With G0W0@r²SCAN + r²SCAN+rVV10 relaxation energies, we obtain for Re on Cd's site in wurtzite CdS (space group P63mc) (remark: spin-orbit coupling matters here, and is left out; less sure for a partly filled d or f shell; not converged with the cell's size; not checked against measurements) a charge-state transition level (2+/1+) referenced to the VBM of 1.29 eV.

Calculations on a substitutional Gd impurity at the Sn site in inverse spinel zinc orthostannate (space group P4_122, No. 91) with DD-RSH-CAM (remark: a charge may not be stable; the carriers may be the host's own; the host's gap may be too wide; this method missed its lab check; 4f levels left out) yield a charge-state transition level (1+/0) referenced to the VBM of 1.85 eV and a charge-state transition level (1+/0) under the CBM of 2.93 eV.

Calculations on a F–Hf defect pair (F_O–Hf_Al) in theta-alumina (space group C2/m, No. 12) (ground-state structure at each charge state q) with DD-r²SCAN (remark: not checked against measurements) yield a charge-state transition level (0/1−) referenced to the VBM of 6.53 eV, a dε(0/-1)/dP, referenced to the VBM of 12 meV/GPa and a pressure coefficient of EC − ε(0/-1) of 33 meV/GPa.

With r²SCAN with HSE06 band edges, we obtain for a substitutional vanadium impurity at the Sc site in ScAl7N8 (space group Cm, No. 8) (alloy with ordered site occupancies) (remark: less sure for a partly filled d or f shell; the host's gap may be too narrow; this method missed its lab check) a charge-state transition level (2+/1+) referenced to the VBM of 2.02 eV, a charge-state transition level (2+/1+) under the CBM of 3.32 eV, a charge-state transition level (1+/0) referenced to the VBM of 2.88 eV, a charge-state transition level (1+/0) under the CBM of 2.47 eV, a charge-state transition level (0/1−) referenced to the VBM of 5.02 eV and a charge-state transition level (0/1−) under the CBM of 0.32 eV.